| Formula | Case | Functional | Effective coordination number of N | Mean bond length of N [Å] |
|---|---|---|---|---|
| anion-doped polar o-Hf0.5Zr0.5O2 with 3.12% of the anion sites occupied by N and 1.56% of the O sites vacant as charge compensation | in-plane lattice fixed to the polar phase's (001) plane at 0% biaxial strain, most stable orientation of this phase, one Hf16Zr16O61N2 special quasirandom structure | r2SCAN+rVV10 | 3.8 | 2.131 |
| B/Y co-doped rocksalt AlN with 4.17% B and 4.17% Y on the cation sites | relaxed lattice parameters and positions (zero stress), one Al44B2Y2N48 SQS, no configurational averaging | r2SCAN+rVV10 | 5.2 | 1.971 |
| layered hexagonal GaN co-doped with 25 cat% Zn and 8.33 cat% W, held flat | relaxed lattice parameters and positions (zero stress), one Ga32Zn12W4N48 SQS, no configurational averaging | r2SCAN+rVV10 | 3.6 | 1.954 |
| Ca/Ge co-doped rocksalt AlN with 25% Ca and 25% Ge on the cation sites | relaxed lattice parameters and positions (zero stress), one Al24Ca12Ge12N48 SQS, no configurational averaging | r2SCAN+rVV10 | 4.0 | 2.012 |
| tetragonal (P42/nmc) ZrO2 with N on 1.56% and H on 1.56% of the anion sites | Zr32O62NH supercell, zero stress | r2SCAN+rVV10 | 3.7 | 2.136 |
| layered hexagonal AlN co-doped with 8.33 cat% Zn and 8.33 cat% Hf, held flat | pinned to the wurtzite polymorph's (0001) surface mesh, biaxial in-plane strain of -1%, cation disorder from a single Al40Zn4Hf4N48 SQS | r2SCAN+rVV10 | 3.3 | 1.826 |
| layered hexagonal AlN co-doped with 16.7 cat% Zn and 16.7 cat% Hf, held flat | pinned to the wurtzite polymorph's (0001) surface mesh, biaxial in-plane strain of -1%, cation disorder from a single Al32Zn8Hf8N48 SQS | r2SCAN+rVV10 | 3.3 | 1.855 |
| tetragonal (P42/nmc) ZrO2 with V on 6.25% of the cation sites and N on 3.12% of the anion sites | stress-free, one quasi-random Zr30V2O62N2 cell | r2SCAN+rVV10 | 1.1 | 1.718 |